1. BiCl (C2/m, no. 12): r2SCAN+D4 density 6.38 g/cc, decomposition energy (negative if stable) 27 meV/atom
2. CsAgAu$_2$S$_2$ (C2/m, no. 12): r2SCAN+rVV10 density 6.92 g/cc, decomposition energy (negative if stable) -10 meV/atom, cohesive energy (E$_{coh}$) 3.48 eV per atom